Relaxed structures from a DFT study of the reaction SnH2* → Sn* + H2(g) (elimination from an adsorbed fragment; the group's H leaves with one of its own H atoms) bridging the two atoms of one dimer (Ge and Ge) on otherwise H-covered Si(001)-2×1, with its top layer of Ge

They can include metastable forms, forms that only their symmetry keeps from distorting, and reference structures, such as a clean host or a free molecule. Many lattices were held, and may come from another functional. Learned potentials proposed many of the starting structures, and made any amorphous part.

A slab (16 Ge, 48 H, 96 Si and 1 Sn atoms), relaxed in r2SCAN+rVV10 with the first 64 atoms held:
161
Lattice="15.3748 0 0 0 15.3748 0 0 0 25" pbc="T T F"
H 1.922 0.789 6
H 5.766 0.789 6
H 9.609 0.789 6
H 13.453 0.789 6
H 1.922 3.055 6
H 5.766 3.055 6
H 9.609 3.055 6
H 13.453 3.055 6
H 1.922 4.633 6
H 5.766 4.633 6
H 9.609 4.633 6
H 13.453 4.633 6
H 1.922 6.899 6
H 5.766 6.899 6
H 9.609 6.899 6
H 13.453 6.899 6
H 1.922 8.476 6
H 5.766 8.476 6
H 9.609 8.476 6
H 13.453 8.476 6
H 1.922 10.742 6
H 5.766 10.742 6
H 9.609 10.742 6
H 13.453 10.742 6
H 1.922 12.32 6
H 5.766 12.32 6
H 9.609 12.32 6
H 13.453 12.32 6
H 1.922 14.586 6
H 5.766 14.586 6
H 9.609 14.586 6
H 13.453 14.586 6
Si 1.922 1.922 6.968
Si 5.766 1.922 6.968
Si 9.609 1.922 6.968
Si 13.453 1.922 6.968
Si 1.922 5.766 6.968
Si 5.766 5.766 6.968
Si 9.609 5.766 6.968
Si 13.453 5.766 6.968
Si 1.922 9.609 6.968
Si 5.766 9.609 6.968
Si 9.609 9.609 6.968
Si 13.453 9.609 6.968
Si 1.922 13.453 6.968
Si 5.766 13.453 6.968
Si 9.609 13.453 6.968
Si 13.453 13.453 6.968
Si 0 1.922 8.327
Si 3.844 1.922 8.327
Si 7.687 1.922 8.327
Si 11.531 1.922 8.327
Si 0 5.766 8.327
Si 3.844 5.766 8.327
Si 7.687 5.766 8.327
Si 11.531 5.766 8.327
Si 0 9.609 8.327
Si 3.844 9.609 8.327
Si 7.687 9.609 8.327
Si 11.531 9.609 8.327
Si 0 13.453 8.327
Si 3.844 13.453 8.327
Si 7.687 13.453 8.327
Si 11.531 13.453 8.327
Si 3.873 0 9.683
Si 7.658 0 9.683
Si 11.559 0 9.682
Si 15.345 0 9.682
Si 3.871 3.843 9.681
Si 7.655 3.842 9.68
Si 11.561 3.842 9.679
Si 15.346 3.843 9.68
Si 3.874 7.688 9.684
Si 7.661 7.687 9.687
Si 11.555 7.688 9.686
Si 15.343 7.688 9.684
Si 3.871 11.533 9.68
Si 7.656 11.533 9.679
Si 11.562 11.533 9.679
Si 15.347 11.532 9.681
Si 1.921 0.004 10.963
Si 9.609 0 10.964
Si 1.921 3.848 10.963
Si 9.609 3.84 10.953
Si 1.921 7.691 10.963
Si 9.608 7.687 10.978
Si 1.922 11.535 10.963
Si 9.609 11.534 10.953
Si 5.765 0.002 11.116
Si 13.451 0.001 11.113
Si 5.762 3.842 11.111
Si 13.453 3.843 11.109
Si 5.767 7.689 11.119
Si 13.449 7.689 11.117
Si 5.763 11.537 11.11
Si 13.454 11.534 11.109
Si 1.92 1.927 12.28
Si 9.607 1.924 12.277
Si 1.919 5.77 12.281
Si 9.608 5.754 12.283
Si 1.92 9.614 12.281
Si 9.609 9.62 12.283
Si 1.921 13.458 12.279
Si 9.608 13.451 12.277
Si 5.763 1.924 12.515
Si 13.451 1.924 12.509
Si 5.758 5.76 12.512
Si 13.453 5.761 12.51
Si 5.759 9.619 12.51
Si 13.454 9.617 12.51
Si 5.764 13.455 12.515
Si 13.451 13.454 12.51
Si 7.779 5.734 13.747
Si 7.78 9.642 13.746
Si 0.094 1.93 13.751
Si 3.742 1.931 13.757
Si 7.786 1.921 13.754
Si 11.431 1.922 13.751
Si 11.434 5.741 13.751
Si 0.094 5.774 13.753
Si 3.741 5.772 13.759
Si 0.095 9.618 13.754
Si 3.742 9.618 13.757
Si 11.435 9.636 13.751
Si 0.095 13.461 13.752
Si 3.743 13.461 13.756
Si 7.786 13.456 13.754
Si 11.432 13.455 13.752
Ge 0.67 0.009 15.027
Ge 3.16 0.009 15.03
Ge 8.367 0.001 15.029
Ge 10.856 0.001 15.027
Ge 8.367 3.833 15.042
Ge 10.855 3.834 15.04
Ge 0.666 3.852 15.029
Ge 3.156 3.852 15.033
Ge 0.67 7.697 15.03
Ge 3.161 7.696 15.032
Ge 8.311 7.689 14.96
Ge 10.908 7.689 14.983
Ge 0.672 11.541 15.029
Ge 3.161 11.54 15.031
Ge 8.367 11.543 15.041
Ge 10.855 11.542 15.04
H 0.103 0.006 16.456
H 3.726 0.006 16.46
H 7.8 -0.001 16.458
H 11.426 0.001 16.455
H 0.097 3.848 16.458
H 3.723 3.849 16.463
H 7.795 3.836 16.469
H 11.427 3.835 16.467
H 0.102 7.693 16.459
H 3.727 7.694 16.461
H 0.104 11.539 16.458
H 3.728 11.538 16.46
H 7.794 11.537 16.469
H 11.426 11.54 16.468
Sn 9.58 7.682 17.231
H 9.592 6.261 18.183
H 9.59 9.099 18.191

A slab (16 Ge, 46 H, 96 Si and 1 Sn atoms), relaxed in r2SCAN+rVV10 with the first 64 atoms held:
159
Lattice="15.3748 0 0 0 15.3748 0 0 0 25" pbc="T T F"
H 1.922 0.789 6
H 5.766 0.789 6
H 9.609 0.789 6
H 13.453 0.789 6
H 1.922 3.055 6
H 5.766 3.055 6
H 9.609 3.055 6
H 13.453 3.055 6
H 1.922 4.633 6
H 5.766 4.633 6
H 9.609 4.633 6
H 13.453 4.633 6
H 1.922 6.899 6
H 5.766 6.899 6
H 9.609 6.899 6
H 13.453 6.899 6
H 1.922 8.476 6
H 5.766 8.476 6
H 9.609 8.476 6
H 13.453 8.476 6
H 1.922 10.742 6
H 5.766 10.742 6
H 9.609 10.742 6
H 13.453 10.742 6
H 1.922 12.32 6
H 5.766 12.32 6
H 9.609 12.32 6
H 13.453 12.32 6
H 1.922 14.586 6
H 5.766 14.586 6
H 9.609 14.586 6
H 13.453 14.586 6
Si 1.922 1.922 6.968
Si 5.766 1.922 6.968
Si 9.609 1.922 6.968
Si 13.453 1.922 6.968
Si 1.922 5.766 6.968
Si 5.766 5.766 6.968
Si 9.609 5.766 6.968
Si 13.453 5.766 6.968
Si 1.922 9.609 6.968
Si 5.766 9.609 6.968
Si 9.609 9.609 6.968
Si 13.453 9.609 6.968
Si 1.922 13.453 6.968
Si 5.766 13.453 6.968
Si 9.609 13.453 6.968
Si 13.453 13.453 6.968
Si 0 1.922 8.327
Si 3.844 1.922 8.327
Si 7.687 1.922 8.327
Si 11.531 1.922 8.327
Si 0 5.766 8.327
Si 3.844 5.766 8.327
Si 7.687 5.766 8.327
Si 11.531 5.766 8.327
Si 0 9.609 8.327
Si 3.844 9.609 8.327
Si 7.687 9.609 8.327
Si 11.531 9.609 8.327
Si 0 13.453 8.327
Si 3.844 13.453 8.327
Si 7.687 13.453 8.327
Si 11.531 13.453 8.327
Si 3.872 0 9.682
Si 7.657 0.001 9.682
Si 11.56 0 9.681
Si 15.346 0 9.682
Si 3.874 3.845 9.685
Si 7.654 3.842 9.678
Si 11.563 3.842 9.677
Si 15.344 3.845 9.685
Si 3.874 7.687 9.684
Si 7.659 7.688 9.686
Si 11.558 7.688 9.685
Si 15.344 7.687 9.683
Si 3.871 11.533 9.679
Si 7.66 11.529 9.685
Si 11.557 11.53 9.684
Si 15.348 11.533 9.679
Si 9.609 3.835 10.945
Si 1.921 0.001 10.964
Si 9.609 0 10.961
Si 1.921 3.846 10.965
Si 1.921 7.688 10.964
Si 9.609 7.689 10.971
Si 1.921 11.532 10.962
Si 9.609 11.515 10.975
Si 5.764 0.004 11.115
Si 13.452 0.003 11.112
Si 5.768 3.85 11.12
Si 13.448 3.85 11.118
Si 5.766 7.69 11.119
Si 13.451 7.691 11.116
Si 5.762 11.536 11.107
Si 13.455 11.536 11.105
Si 1.92 1.923 12.281
Si 9.607 1.922 12.276
Si 1.92 5.767 12.284
Si 9.608 5.755 12.266
Si 1.92 9.61 12.281
Si 9.608 9.592 12.316
Si 9.608 13.45 12.272
Si 1.921 13.453 12.28
Si 5.762 1.925 12.516
Si 13.452 1.923 12.51
Si 5.771 5.772 12.528
Si 13.442 5.773 12.523
Si 5.757 9.621 12.505
Si 13.458 9.621 12.502
Si 5.762 13.454 12.51
Si 13.454 13.454 12.507
Si 7.786 13.453 13.744
Si 11.431 13.452 13.743
Si 0.094 1.922 13.754
Si 3.741 1.924 13.759
Si 7.785 1.919 13.753
Si 11.432 1.918 13.75
Si 0.092 5.769 13.757
Si 3.743 5.768 13.763
Si 7.812 5.756 13.756
Si 11.404 5.757 13.754
Si 0.095 9.612 13.752
Si 3.743 9.61 13.755
Si 7.76 9.588 13.763
Si 11.456 9.588 13.762
Si 0.095 13.453 13.754
Si 3.743 13.453 13.756
Ge 0.671 0 15.03
Ge 3.161 0 15.032
Ge 0.665 3.845 15.031
Ge 3.156 3.845 15.035
Ge 8.369 3.834 15.038
Ge 10.856 3.834 15.036
Ge 0.669 7.691 15.032
Ge 3.161 7.691 15.034
Ge 0.673 11.531 15.03
Ge 3.163 11.531 15.032
Ge 8.356 11.526 15.026
Ge 10.862 11.525 15.026
Ge 8.365 15.369 15.028
Ge 10.855 15.369 15.027
Ge 8.222 7.67 15.1
Ge 10.996 7.671 15.099
H 0.104 -0.001 16.459
H 3.727 -0.001 16.462
H 0.098 3.841 16.46
H 3.721 3.842 16.465
H 7.797 3.846 16.465
H 11.43 3.846 16.462
H 0.1 7.693 16.46
H 3.729 7.694 16.463
H 0.104 11.532 16.459
H 3.731 11.533 16.46
H 7.784 11.572 16.456
H 11.435 11.572 16.455
H 7.797 15.367 16.457
H 11.425 15.369 16.454
Sn 9.609 8.713 17.062
